Calculated properties

perovskite SrZrO₃ supercell of 8 formula units with 1 Sr replaced by Bi and another 1 by Na, stress-free P1 cell, most stable ordering found, pseudocubic frame with a ≤ b ≤ c, single-domain state at 0 K, strain held fixed; r2SCAN+rVV10 with PBEsol's Born charges and ε∞ (remark: not checked against measurements; functionals give different space groups; the cell is polar, so this may be a frozen ferroelectric's response; its force constants are noisier than usual); induced polarization at 1 MV/cm in the softer direction along the c axis: 3.66 μC/cm2; electrostatic energy density stored under a field of 1 MV/cm applied in the softer sense of the c axis: 1.87 J/cm³